DFT-PBEsol gives a 2D slab of Ge2SbAlS5 (+1.6% in-plane biaxial strain) an average nearest-neighbor distance of 2.589 angstrom, a z_max − z_min of the atomic positions of 12.08 angstrom, a smallest first-neighbour distance of sulfur of 2.393 angstrom and a maximum distance from S to its first-shell neighbors of 2.857 angstrom. DFT-PBE predicts that trigonal TiSi2TaC4 (P3m1) (uniaxial ε_[0001] = +3%, ε_⊥ = 0) has an average nearest-neighbor distance of 1.979 angstrom, a smallest first-neighbour distance of titanium of 2.033 angstrom and a maximum distance from Ti to its first-shell neighbors of 2.166 angstrom. DFT (LDA) gives BaSrTi2O6 (P4/mmm) (on the lattice of BaSrZr2O6) an average nearest-neighbor distance of 2.214 angstrom and an average distance from the Ti site to its 6 nearest neighbors of 2.061 angstrom. DFT-PBE gives CoPtSi2 (P21) (-3% biaxial strain in the (001) plane, other dimensions held) an average nearest-neighbor distance of 2.337 angstrom, a smallest first-neighbour distance of platinum of 2.403 angstrom and a maximum distance from Pt to its first-shell neighbors of 2.956 angstrom. DFT-PBEsol gives monoclinic ordered Sn1.5Ge1.5N4 (Pm) (+3% (001) biaxial strain, out-of-plane dimension fixed) an average nearest-neighbor distance of 1.915 angstrom, a smallest first-neighbour distance of tin of 2.009 angstrom and a maximum distance from Sn to its first-shell neighbors of 2.087 angstrom. DFT-PBE gives monoclinic ZrVH4 (C2/m) (with the lattice vectors of ZrTiH4) an average nearest-neighbor distance of 1.923 angstrom and an average distance from the V site to its 8 nearest neighbors of 1.942 angstrom. DFT-PBE gives a 2D slab of Bi2Te2S (+3.6% uniaxial strain along the shortest lattice vector) an average nearest-neighbor distance of 3.032 angstrom, a z_max − z_min of the atomic positions of 6.986 angstrom, a smallest first-neighbour distance of bismuth of 3.020 angstrom, a maximum distance from Bi to its first-shell neighbors of 3.069 angstrom and an in-plane lateral strain of -0.858 %. DFT-PBE gives monoclinic Ti2Si2N4SO (Cm) (-1.5% (001) biaxial strain, out-of-plane dimension fixed) an average nearest-neighbor distance of 1.787 angstrom, a smallest first-neighbour distance of titanium of 1.859 angstrom and a maximum distance from Ti to its first-shell neighbors of 2.256 angstrom. rev-vdW-DF2 gives monoclinic BiMnSe3 (C2/m) (with the lattice vectors of BiMnS3) an average nearest-neighbor distance of 2.489 angstrom and an average distance from the Se site to its 2 nearest neighbors of 2.416 angstrom. DFT-r2SCAN gives trigonal Ag2CuIn (P3m1) (shear strain of +2.25% between the [11-20] and [0001] directions) an average nearest-neighbor distance of 2.725 angstrom, a smallest first-neighbour distance of indium of 2.732 angstrom and a maximum distance from In to its first-shell neighbors of 3.044 angstrom. DFT-PBE gives orthorhombic bismuth metasilicate (Cmc2_1) (shear strain of +3.6% between the [001] and [100] directions) an average nearest-neighbor distance of 1.917 angstrom, a smallest first-neighbour distance of oxygen of 1.621 angstrom and a maximum distance from O to its first-shell neighbors of 2.326 angstrom. DFT-r2SCAN predicts that tetragonal NaBiTe2 (I4_1/amd) (shear strain of +6.75% between the [110] and [001] directions) (remark: doubtful: the cells may differ in a second way, such as a distortion that only some of them made, so their differences needn't come from the stated change) has an average nearest-neighbor distance of 3.009 angstrom, a smallest first-neighbour distance of sodium of 3.149 angstrom and a maximum distance from Na to its first-shell neighbors of 3.381 angstrom. DFT-PBEsol gives a sheet of ZnCl2 an average nearest-neighbor distance of 2.446 angstrom, a z_max − z_min of the atomic positions of 2.725 angstrom, a lattice parameter a of 3.518 angstrom and an average distance from the Zn site to its 6 nearest neighbors of 2.446 angstrom. DFT-PBE gives HfNb3S8 (I-42m) (on the lattice of HfZr3S8) an average nearest-neighbor distance of 2.514 angstrom and an average distance from the Nb site to the atoms in its nearest-neighbour shell of 2.602 angstrom. DFT-PBEsol gives a 2D slab of ZrSnSe4 (with the lattice vectors of ZrTiSe4) an average nearest-neighbor distance of 2.660 angstrom, a z_max − z_min of the atomic positions of 3.346 angstrom and an average distance from the Sn site to its 6 nearest neighbors of 2.688 angstrom. DFT-PBEsol gives orthorhombic Mg2CrSeO8 (Amm2) (with the lattice vectors of Mg2CrMoO8) an average nearest-neighbor distance of 1.722 angstrom and an average distance from the Se site to its 4 nearest neighbors of 1.670 angstrom. PBE+D3(BJ) gives trigonal ordered GaSe0.75S0.25 (P3m1) (shear strain of +1.8% between the [11-20] and [0001] directions) an average nearest-neighbor distance of 2.443 angstrom, a smallest first-neighbour distance of gallium of 2.392 angstrom and a maximum distance from Ga to its first-shell neighbors of 2.473 angstrom. DFT-PBEsol predicts that orthorhombic ordered NbAs0.5P0.5 (Imm2) (uniaxial ε_[010] = +3%, ε_⊥ = 0) has an average nearest-neighbor distance of 2.563 angstrom, a smallest first-neighbour distance of niobium of 2.528 angstrom and a maximum distance from Nb to its first-shell neighbors of 2.635 angstrom. DFT-PBE predicts that orthorhombic V4CN3 (Cmmm) (with the lattice vectors of Nb4CN3) has an average nearest-neighbor distance of 2.153 angstrom and an average distance from the V site to its 6 nearest neighbors of 2.226 angstrom. DFT-r2SCAN gives hexagonal MoPt9 (P-6m2) (with the lattice vectors of MoRu9) an average nearest-neighbor distance of 2.644 angstrom and an average distance from the Pt site to its 12 nearest neighbors of 2.690 angstrom. DFT (LDA) gives rhombohedral Pb3W2O9 (R-3c) (with the lattice vectors of Ba3W2O9) an average nearest-neighbor distance of 2.028 angstrom and an average distance from the Pb site to its 12 nearest neighbors of 2.884 angstrom. DFT-PBEsol gives VZrTiN3 (P3m1) (+4.5% shear strain between [11-20] and [0001]) an average nearest-neighbor distance of 2.079 angstrom, a smallest first-neighbour distance of vanadium of 2.038 angstrom and a maximum distance from V to its first-shell neighbors of 2.137 angstrom. DFT-PBE predicts that hexagonal Co2PI (P-6m2) (with the lattice vectors of Fe2PI) has an average nearest-neighbor distance of 2.463 angstrom and an average distance from the Co site to its 4 nearest neighbors of 2.347 angstrom. DFT-PBE gives FeRuP (Amm2) (on the lattice of FeCoP) an average nearest-neighbor distance of 2.181 angstrom and an average distance from the Ru site to the atoms in its nearest-neighbour shell of 2.529 angstrom. DFT-PBEsol gives tetragonal MnCo3 (P4/mmm) (+2% (001) biaxial strain, out-of-plane dimension fixed) an average nearest-neighbor distance of 2.450 angstrom, a smallest first-neighbour distance of cobalt of 2.438 angstrom and a maximum distance from Co to its first-shell neighbors of 2.486 angstrom. DFT-r2SCAN gives monoclinic ordered Ga0.25Al0.75As (Cm) (shear strain of +4.5% between the [001] and [010] directions) an average nearest-neighbor distance of 2.442 angstrom, a smallest first-neighbour distance of arsenic of 2.440 angstrom and a maximum distance from As to its first-shell neighbors of 2.476 angstrom. DFT-PBEsol predicts that trigonal La2ScTl9 (P-3m1) (with the lattice vectors of La2ScIn9) has an average nearest-neighbor distance of 3.205 angstrom and an average distance from the Tl site to its 12 nearest neighbors of 3.272 angstrom. DFT-PBE gives dolomite-type MgCdC2O6 (R-3) (-1.5% (0001) biaxial strain, out-of-plane dimension fixed) an average nearest-neighbor distance of 1.476 angstrom, a smallest first-neighbour distance of carbon of 1.295 angstrom and a maximum distance from C to its first-shell neighbors of 1.295 angstrom. DFT-r2SCAN gives monoclinic molybdenum diarsenide (C2/m) (shear strain of +3.6% between the [001] and [010] directions) an average nearest-neighbor distance of 2.537 angstrom, a smallest first-neighbour distance of arsenic of 2.438 angstrom and a maximum distance from As to its first-shell neighbors of 2.963 angstrom. DFT-PBEsol predicts that 2H-AuAlO2 (P63/mmc) (+1% biaxial strain in the (0001) plane, other dimensions held) has an average nearest-neighbor distance of 1.986 angstrom, a smallest first-neighbour distance of aluminum of 1.940 angstrom and a maximum distance from Al to its first-shell neighbors of 1.940 angstrom. DFT-PBEsol predicts that orthorhombic zinc germanium dinitride (Pna2_1) (with the lattice vectors of ZnSiN2) has an average nearest-neighbor distance of 1.845 angstrom and an average distance from the Ge site to its 4 nearest neighbors of 1.815 angstrom. DFT-PBE predicts that trigonal TaSi5C5Sn (P3) (uniaxial ε_[11-20] = +3%, ε_⊥ = 0) has an average nearest-neighbor distance of 2.013 angstrom, a smallest first-neighbour distance of tantalum of 2.516 angstrom and a maximum distance from Ta to its first-shell neighbors of 2.623 angstrom.